{"compound": "rearranged form of amorphous Al2O3 with OH, then modified (OH replaced by Br: 0.9 per nm²)", "system": "recoil ejection of Br from the surface, kick along the outward normal to the Br atom, which has 1 Br-Al bond to the surface and lies 0.55 Å below the highest atom, 1.11 nm² cell at 0 K, one trajectory after a recoil of 6.992 eV", "method": "r2SCAN molecular dynamics", "remark": "the fragment may still share charge with the slab where its flight was stopped; a learned potential made the glass", "outward normal displacement of Br at t = 113.8 fs [angstrom]": 3.53, "outward normal displacement of Br at t = 134.8 fs [angstrom]": 4.02}